{"formula": "CdI2-type vanadium ditelluride", "case": "uniaxial strain ∥ [0001]: +1%", "lab value": "unstrained VTe2 (CdI2 type, P-3m1): a = 3.689, c = 6.405 Å", "xc": "PBE+D3(BJ)", "length of lattice vector a [Å]": 3.563, "unit-cell edge length c [Å]": 6.394, "calculated density [g/cm^3]": 7.233, "mean distance to the closest neighbouring atom [Å]": 2.675, "minimum distance from Te to its nearest neighbors [Å]": 2.675, "distance from Te to its farthest first-shell neighbor [Å]": 2.675}
{"formula": "TaNb2CN2", "sg": "Immm", "case": "+1.5% (001) biaxial strain", "xc": "PBEsol", "length of lattice vector a [Å]": 3.165, "b-axis length [Å]": 4.464, "unit-cell edge length c [Å]": 9.245, "calculated density [g/cm^3]": 10.34, "mean distance to the closest neighbouring atom [Å]": 2.183, "minimum distance from Ta to its nearest neighbors [Å]": 2.191}